Computed values

Compound; System; Functional; Remark; Specific resistance added to the clean boundary's [fΩ m²]; Specific resistance [fΩ m²]; Mean electron reflection probability [%]; Landauer conductance per area [×10¹⁵ S/m²]
cobalt at the symmetric [1-10] tilt boundary Σ3 (112) of fcc iridium; on Ir sites, solute coverage 2.76 atoms/nm²; PBEsol + Landauer transport; "the same calculation in r2SCAN missed its lab check on pure metals' clean boundaries; the functionals differ widely on the added resistance; what a magnetic solute adds depends strongly on the functional; the functionals differ on the solute's moment; may not be converged"; 0.062; 0.624; 55.7; 0.8922